amorphous InGaZnO4 of low density (5.53 g/cm³), O atom (neighbours Ga at 1.87 Å (which has 4 O), Ga at 2.04 Å (4 O), In at 2.16 Å (4 O); 1.81 Å from the defect) at an O vacancy (charge +2; the missing O was bonded to 3 In and 1 Ga; nearest metals Ga at 2.1 Å, In at 2.3 Å, In at 2.6 Å, In at 2.6 Å and Ga at 3.3 Å); r²SCAN (remark: such values missed their lab check; a learned potential made the glass; includes a lasting rearrangement of the glass); quadrupole coupling C_Q of ¹⁷O 6.31 MHz; field-gradient asymmetry η 0.42